Computed values

| Formula | Space group | Case | Theory | Remark | Result |
|---|---|---|---|---|---|
| stannite Cu2HgGeS4 | I-42m | (100) surface, 8.2 Å film | HSE12 | doubtful: it includes the strain energy of another functional's geometry | surface energy 0.95 J/m2 |
| Co₂Ni | I4/mmm, tetragonal | - | r²SCAN | - | density of states within about 0.2 eV of the Fermi level 0.821 states/eV per atom; mean Fermi velocity 3.813 10⁵ m/s; spin polarisation near the Fermi level -70.79 %; largest spin moment on one atom 1.880 μB |